Calculated properties

Compound	Symmetry	Case	Method	Result
Sr2TiSnO6	I4/m, no. 87	-	optB88-vdW	mean electron mass 0.52 electron masses
AlIn	P4/mmm	+4.5% uniaxial strain along [001]	DFT (LDA)	volume 20.6 Å³ per atom
ZnAlGaSe4	I-4	-	DFT (r2SCAN)	volume 24.2 Å³ per atom
BNbO4	Cmmm, no. 65	in the unit cell of BVO4	rev-vdW-DF2	lowest optical phonon at the zone centre (negative if imaginary) -528.9 cm⁻¹